Calculations on Tl2HgPuCl6 in R3 with r2SCAN+rVV10 yield a formation energy of -1.51 eV atom⁻¹.

With DFT-r2SCAN, we obtain for hexagonal SnTiZr in P-62m a formation energy of -0.50 eV atom⁻¹.

With DFT-r2SCAN, we obtain for Sr3CdTa2O9 in C2 a formation energy of -3.03 eV atom⁻¹.

With DFT-r2SCAN, we obtain for rhombohedral Ag2Mg4Rh in R-3m a formation energy of -0.24 eV atom⁻¹.

Calculations on Ti5Nb2O14 in Cmmm with r2SCAN+U yield a formation energy of -3.18 eV atom⁻¹.

Calculations on tetragonal PuSn4Te5 in I4/mmm with r2SCAN+rVV10 yield a formation energy of -0.50 eV atom⁻¹.

With DFT-r2SCAN, we obtain for monoclinic Au4Ba2Sr3 in P21/c a formation energy of -0.75 eV atom⁻¹.

Calculations on monoclinic PRbSe4Sn in P21/m with r2SCAN+rVV10 yield a formation energy of -0.59 eV atom⁻¹.

With DFT-r2SCAN, we obtain for tetragonal Ge2La3Pd7 in I4/mmm a formation energy of -0.80 eV atom⁻¹.

Calculations on monoclinic C3H8INO2 in P21/c with r2SCAN+rVV10 yield a formation energy of -0.51 eV atom⁻¹.

Calculations on monoclinic C6H16Cl2N2 in P21/c with r2SCAN+rVV10 yield a formation energy of -0.36 eV atom⁻¹.

With r2SCAN+U, we obtain for monoclinic lithium chromium pyrophosphate in P21 a formation energy of -2.54 eV atom⁻¹.